DFT results

compound & theory & remark & segregation energy relative to the most stable site in bulk Ru (negative = favourable) [eV] \\
\hline
N diffusion along the [1-100] symmetric tilt boundary with a (11-24) boundary plane in hcp Ru & DFT-PBEsol & the same calculation in r2SCAN missed its lab check & -1.84 \\